At the r2SCAN level, Cu3GaS4 (P3m1) shows a magnetic moment of 0.00 μB/atom. According to r2SCAN+rVV10, PbSe₄ (#1) has a formation energy of -0.23 eV/atom. At the r2SCAN level, SrHfS2 (P63/mmc) shows a volume of 21.1 Å³/atom. At the HSE06 level, GeAs₂Te₂Se₂ (#166) shows a calculated band gap of 0.75 eV. According to r2SCAN+rVV10, Mg₂CdSeS₂ (#36) has a density of 3.45 g/cm³, an energy above competing phases of 59 meV/atom and a cohesive energy of 3.62 eV/atom. At the r2SCAN level, CoRu₂B (#62) shows a volume of 11.0 Å³/atom. According to HSE06, CoGaO3 (C2/m) has a calculated band gap of 3.51 eV. At the r2SCANh level, BaTi(CN₂)F₄ (#12) shows a formation energy of -2.58 eV/atom.